DFT results

isolated Mo adatom on Cu(111) with 25% Zn in the top layer by DFT-PBEsol (remark: not checked against measurements; the added element's arrangement is assumed) -> ΔE_hop, easy direction 0.233 eV
lone Mn ad-atom on Mo(110) by RPBE (remark: the same calculation in r2SCAN+rVV10 missed its lab check on barriers) -> ΔE_hop, easy direction 0.256 eV